Calculated properties

* MgAgSn(1 1 0) surface (space group F-43m), t_film = 18.2 Å: MS-B86bl (remark: doubtful: it includes the strain energy of another functional's geometry) surface energy 0.79 J/m²